Calculated properties

DFT (r2SCAN) predicts that a Zn–Li defect pair (Zn$_\text{Si}$–Li$_\text{i}$) in c-Si (trigonal C_3v center, charge q = -1) has a bond length Li-Zn (at the defect, 64-site cell, one k-point) of 2.327 Å and a net spin moment of 0 μB.